DFT results

When Ni₃CdGe₄S₈ in Pm, #6 is calculated with PW91, the density of states N(E) averaged over approximately EF ± 0.4 eV is 0.535 states/eV per atom, the spin polarization around the Fermi energy is -10.88 % and the maximum local spin moment is 0.487 Bohr magnetons. We ran revTPSS on NbWAl₁₀ in P312, #149 (-0.75% isotropic strain within the (0001) plane) (remark: doubtful) and found that its density of states N(E) averaged over approximately EF ± 0.4 eV is 0.304 states/eV per atom. When TiMo₂PtS₈ in P3m1, #156 is calculated with r²SCAN, the density of states N(E) averaged over approximately EF ± 0.4 eV is 0.286 states/eV per atom. When Ti₄S₂Se₃Te₃ in P3m1, #156 is calculated with optB88-vdW, the density of states N(E) averaged over approximately EF ± 0.4 eV is 0.658 states/eV per atom. We ran GGA-PBEsol on TaV2Si3C6 in P3m1 and found that its density of states N(E) averaged over approximately EF ± 0.4 eV is 0.328 states/eV per atom. When TaVCN in P31m, #157 (-0.75% axial strain in the [11-20] direction) is calculated with GGA-PBEsol, the density of states N(E) averaged over approximately EF ± 0.4 eV is 0.603 states/eV per atom, the strain energy per atom is 0.903 meV atom⁻¹ and the uniaxial stress (tension positive) is -3.752 GPa. We ran DFT-LDA on Al₂B₄N₃P₃ in P3m1, #156 (remark: doubtful: the average over energy may be far from the value at the Fermi level itself, and can even change the other way) and found that its density of states N(E) averaged over approximately EF ± 0.4 eV is 0.284 states/eV per atom. When Na₉Ga₄ in Cmcm, #63 (-4.5% isotropic strain within the (001) plane) is calculated with r2SCAN+D4, the density of states N(E) averaged over approximately EF ± 0.4 eV is 0.426 states/eV per atom. We ran GGA-PBEsol on TiNb₃Co₈ in P-4m2, #115 and found that its density of states N(E) averaged over approximately EF ± 0.4 eV is 1.473 states/eV per atom. When B2 CuZn is calculated with GGA-PBEsol, the density of states N(E) averaged over approximately EF ± 0.4 eV is 0.243 states/eV per atom. We ran DFT-LDA on ordered Hf₀.₅Zr₀.₅N in P3m1, #156 (at 12 GPa) and found that its density of states N(E) averaged over approximately EF ± 0.4 eV is 0.246 states/eV per atom. When W₂MoN₃ in R32, #155 (67% unlike-species pairs, R32 ordering) is calculated with DFT-LDA, the density of states N(E) averaged over approximately EF ± 0.4 eV is 0.517 states/eV per atom.